Calculated properties

[MACE-MPA-0 (machine-learned potential)] triclinic Rb4CuSi2O7 (space group P-1), neutral native Rb interstitial, vs. pure elements, 28 atoms/cell: defect formation enthalpy ΔHf = 0.2 eV
[HSE06 hybrid DFT] TaNbVO6 (space group Cm): density = 6.191 g/cc, mean nearest-neighbour distance = 1.884 Å, a-axis length = 9.873 Å, unit-cell parameter b = 3.735 Å, c = 6.824 Å, interaxial angle β in the conventional cell = 116.2 degrees
[DFT (PBEsol)] cubic HfFe2Ge (space group Fm-3m), (110) surface, 8.4 Å slab: surface energy = 2.3 J/m²
[SevenNet-0 (machine-learned potential)] Ti2Ru3Sb2 (space group R3m): C44 = 21.95 GPa, Poisson's ratio (Voigt–Reuss–Hill average) = 0.419, longitudinal wave speed cL in a polycrystal = 4.762 km/s, transverse elastic wave velocity in the polycrystal = 1.779 km/s, Debye temperature derived from elastic moduli = 232.4 K